Calculated properties

Within r²SCAN, Ti2NbSn (Ama2) is found to have a mean atomic volume of 18 Å3/atom. SnGe6C (P3m1, No. 156) (uniaxially strained by +0.75% along [0001]) was studied in MACE-MPA-0 (machine-learned potential), where its mean atomic volume equals 22 Å3/atom. Within PET-OMAD-S (machine-learned potential), V4ZnC2P (P-6m2) is found to have a mean atomic volume of 11 Å3/atom. Within r²SCAN, GaAlNAs (R3m, No. 160) is found to have a mean atomic volume of 16 Å3/atom. Within PBEsol, CoPdP (P4/nmm) is found to have a mean atomic volume of 12 Å3/atom. Zr2Cu4SiGe3 (Amm2) was studied in MACE-MPA-0 (machine-learned potential), where its mean atomic volume equals 15 Å3/atom. Within HSEsol, Ti2Nb2N3 (I4/mmm, No. 139) is found to have a mean atomic volume of 11 Å3/atom. Sc3CuGa5 (P-62m, No. 189) was studied in PET-OMat-S (machine-learned potential), where its mean atomic volume equals 17 Å3/atom. Ag3In3TeSe5 (Cm, No. 8) was studied in r²SCAN, where its mean atomic volume equals 23 Å3/atom. Within r²SCAN, SiGeSe4O12 (P-1, No. 2) is found to have a mean atomic volume of 14 Å3/atom. Within r²SCAN, LuPd2Ge2 (I4/mmm, No. 139) is found to have a mean atomic volume of 18 Å3/atom. Within SevenNet-0 (machine-learned potential), MgAl2GeN4 (Pm, No. 6) is found to have a mean atomic volume of 11 Å3/atom.